First-principles data

With PET-MAD-S 1.6 (machine-learned potential), we obtain for trigonal TaSiC2 [#156] a lowest optical phonon at the zone centre (negative if imaginary) of 36.02 cm⁻¹.
Calculations on tetragonal Cu3GaTe4 [#121] with DFT-PBEsol yield a lowest optical phonon at the zone centre (negative if imaginary) of 59.74 cm⁻¹.
Calculations on MnCo5Ga6 [Cmmm] with PET-OMat-S (machine-learned potential) yield a lowest optical phonon at the zone centre (negative if imaginary) of 94.68 cm⁻¹.
Calculations on RbNa5As2 [P3m1] with MACE-MPA-0 (machine-learned potential) yield a lowest optical phonon at the zone centre (negative if imaginary) of 47.73 cm⁻¹.
With DFT-PBEsol, we obtain for monoclinic K4HClBr2 [#10] a lowest optical phonon at the zone centre (negative if imaginary) of 45.16 cm⁻¹, a mean electronic relative permittivity of 2.615 and a long-wavelength refractive index (mean over directions) of 1.617.
With DFT-r2SCAN, we obtain for cubic In3AlO [#221] a lowest optical phonon at the zone centre (negative if imaginary) of -92.53 cm⁻¹.
Calculations on orthorhombic MgSn2Bi2 [#36] with PET-MAD-S 1.6 (machine-learned potential) (remark: doubtful) yield a lowest optical phonon at the zone centre (negative if imaginary) of 24.64 cm⁻¹.
Calculations on monoclinic Ag2HgSiS3Se [#8] with DFT-PBEsol yield a lowest optical phonon at the zone centre (negative if imaginary) of 21.06 cm⁻¹.
Calculations on monoclinic Pb2MgSTeSe [#8] with MACE-MPA-0 (machine-learned potential) yield a lowest optical phonon at the zone centre (negative if imaginary) of 32.99 cm⁻¹.
Calculations on rhombohedral In4Al3P6As [#160] with PET-OMat-S (machine-learned potential) yield a lowest optical phonon at the zone centre (negative if imaginary) of 33.89 cm⁻¹.
Calculations on orthorhombic Sn2Te2Se [#36] with SevenNet-l3i5 (machine-learned potential) yield a lowest optical phonon at the zone centre (negative if imaginary) of 25.12 cm⁻¹.
With PET-OMat-S (machine-learned potential), we obtain for orthorhombic HgGe2SnTe4 [#65] a lowest optical phonon at the zone centre (negative if imaginary) of -96.80 cm⁻¹.
With DFT-HSE06, we obtain for NiAgF4 [Cmmm] a lowest optical phonon at the zone centre (negative if imaginary) of 44.76 cm⁻¹.
Calculations on monoclinic Ni7Sn3 [#12] with MACE-MPA-0 (machine-learned potential) yield a lowest optical phonon at the zone centre (negative if imaginary) of 77.59 cm⁻¹.
With DFT-PBEsol, we obtain for CaCu2Te2 [P-3m1] a lowest optical phonon at the zone centre (negative if imaginary) of 28.77 cm⁻¹.
Calculations on willemite-II silicon nitride [#220] ((001) plane strained biaxially by +0.5%) with DFT-PBEsol yield a lowest optical phonon at the zone centre (negative if imaginary) of 271.5 cm⁻¹, a mean electronic relative permittivity of 4.742, a long-wavelength refractive index (mean over directions) of 2.178 and a birefringence (extraordinary less ordinary index) of -0.004. Experimentally, unstrained Si3N4 (amorphous) has an electronic permittivity of 3.8. Experimentally, unstrained Si3N4 (amorphous, noncrystalline) has a refractive index of 2.066 (at 413.3 nm).